Computed values

At the RPBE level, carbon diffusion along the Σ5 (310)[001] symmetric tilt grain boundary in fcc rhodium (remark: the same calculation in r2SCAN missed its lab check) shows an energy of the substitutional C above the most stable state of C there of 1.40 eV and an energy of the interstitial C above the most stable state of C there of 0.00 eV.